PBEsol gives Al3AgTi2 (Cmmm, #65) ((010) in-plane biaxial strain of +1.5%) (remark: without LO-TO splitting) an ω_max(Γ) of 321 cm⁻¹.
r²SCAN gives InGa4N2As3 (R3m) (at 6 GPa) a lowest Γ-point phonon frequency excluding acoustic modes (imaginary reported as negative) of 28.17 cm⁻¹.
LDA predicts that BaGeO (R-3m, #166) has an E_f of -1.73 eV per atom.
optB88-vdW gives Ni2PtCoFe2 (P4mm, #99) ((110) in-plane biaxial strain of -2.4%) a DOS near E_F (about ±0.2 eV) of 1.104 states/eV per atom, a spin polarization ratio near the Fermi energy of -60.59 % and a largest local spin magnetic moment μ_spin of 2.680 μB.
PBEsol predicts that V3NbO10 (P1, #1) has a density ρ of 2.548 g/cm³, a mean distance to the closest neighbouring atom of 1.711 Å, a unit cell dimension a of 5.367 Å, a lattice parameter b of 5.395 Å, a cell length c of 9.137 Å and a mean V NN distance of 1.612 Å.
v2-sregTM gives hcp Ag (P63/mmc, #194) ((11-20) in-plane biaxial strain of -1%) a DOS near E_F (about ±0.2 eV) of 0.282 states/eV per atom and a Fermi-surface average of v_F of 13.39 10⁵ m/s.
PBEsol predicts that Ag2PtNiO4 (P2/m, #10) (-1.5% uniaxial strain parallel to [010]) has a lowest Γ-point phonon frequency excluding acoustic modes (imaginary reported as negative) of 11.96 cm⁻¹.
r²SCAN gives TaAuAg (P4/nmm) an intrinsic resistivity at 300 K of 10.7 uOhm cm.
LDA gives Ni8La2SiGe (Immm, #71) (remark: doubtful: it includes the strain energy of another functional's geometry) an E_f of -0.52 eV per atom.
HSE06 predicts that CdRb2GeSe4 (I-42m, #121) (same cell size and shape as K2CdGeSe4) has a calculated bandgap of 2.67 eV.
r²SCAN predicts that RhB (P63/mmc) (remark: without LO-TO splitting) has an ω_max(Γ) of 566 cm⁻¹.
r²SCAN predicts that RbBe3ZnPAs2 (Pmm2) has an electron effective mass m* of 0.28 mₑ.